DFT results

formula; system; functional; remark; result
amorphous phase of InGaZnO4 (270 K/ps quench); nearest metal to an H on metal at interstitial H (charge -1); LAK ΔSCF on r²SCAN geometries; "not checked against measurements; a learned potential made the glass; some sites include a lasting rearrangement of the glass; most sites probably have a lower form"; "scatter (1σ) of the core-level Ga 2p binding-energy shift (over 12 sites where that is Ga) 0.23 eV; scatter (1σ) of the core-level In 3d binding-energy shift (over 6 sites where that is In) 0.32 eV"
a-InGaZnO (In:Ga:Zn = 2:1:1); nearest metal to an H on metal at interstitial H (charge -1); r²SCAN ΔSCF; "not checked against measurements; a learned potential made the glass; some sites include a lasting rearrangement of the glass; most sites probably have a lower form"; "scatter (1σ) of the core-level Ga 2p binding-energy shift (over 7 sites where that is Ga) 0.20 eV; scatter (1σ) of the core-level In 3d binding-energy shift (over 10 sites where that is In) 0.24 eV; scatter (1σ) of the core-level Zn 2p binding-energy shift (over 10 sites where that is Zn) 0.21 eV"
amorphous In-Ga-Zn oxide (In:Ga:Zn = 1:3:2); "metal with a share of the trapped electrons at interstitial H (charge -1; with two electrons trapped on metals)"; HSE06 ΔSCF on r²SCAN geometries; "not checked against measurements; a learned potential made the glass; some sites include a lasting rearrangement of the glass; most sites are probably less stable than at charge +1"; "scatter (1σ) of the core-level Ga 2p binding-energy shift (over 15 sites where that is Ga) 0.30 eV; scatter (1σ) of the core-level Zn 2p binding-energy shift (over 4 sites where that is Zn) 0.28 eV"
non-crystalline Ga-Zn oxide of metal composition Ga:Zn = 5:1; "metal with a share of the trapped electrons at an O vacancy holding one H (charge -1; with two electrons trapped on metals)"; r²SCAN ΔSCF; "not checked against measurements; a learned potential made the glass; most sites are probably less stable than at charge +1"; scatter (1σ) of the core-level Ga 2p binding-energy shift (over 12 sites where that is Ga) 0.17 eV
amorphous Ga2O3; metal atom (of those within 4 Å) whose 1s level changes most at an O vacancy (charge +2); HSE06 ΔSCF on r²SCAN geometries; "not checked against measurements; a learned potential made the glass; some sites aren't minima in HSE06; some sites include a lasting rearrangement of the glass"; scatter (1σ) of the core-level Ga 2p binding-energy shift (over 16 sites where that is Ga) 0.48 eV
amorphous Ga-Zn oxide (Ga:Zn = 2:1); "metal with a share of the trapped electrons at interstitial H (charge -1; with two electrons trapped on metals)"; HSE06 ΔSCF on r²SCAN geometries; "not checked against measurements; a learned potential made the glass; most sites include a lasting rearrangement of the glass; most sites are probably less stable than at charge +1"; scatter (1σ) of the core-level Ga 2p binding-energy shift (over 7 sites where that is Ga) 0.25 eV
a-InGaZnO (In:Ga:Zn = 1:3:6); nearest metal to an H on metal at interstitial H (charge -1); HSE06 ΔSCF on r²SCAN geometries; "not checked against measurements; a learned potential made the glass; some sites include a lasting rearrangement of the glass; most sites probably have a lower form"; "scatter (1σ) of the core-level Ga 2p binding-energy shift (over 7 sites where that is Ga) 0.26 eV; scatter (1σ) of the core-level Zn 2p binding-energy shift (over 9 sites where that is Zn) 0.28 eV"
a-InGaZnO (In:Ga:Zn = 1:4:1); metal atom (of those within 4 Å) whose 1s level changes most at an O vacancy (charge +2); HSE06 ΔSCF on r²SCAN geometries; "not checked against measurements; a learned potential made the glass; some sites include a lasting rearrangement of the glass"; scatter (1σ) of the core-level Ga 2p binding-energy shift (over 6 sites where that is Ga) 0.31 eV
non-crystalline In-Ga oxide of metal composition In:Ga = 1:5; metal atom (of those within 4 Å) whose 1s level changes most at an O vacancy (charge +2); r²SCAN ΔSCF; "not checked against measurements; a learned potential made the glass; some sites include a lasting rearrangement of the glass"; scatter (1σ) of the core-level Ga 2p binding-energy shift (over 6 sites where that is Ga) 0.27 eV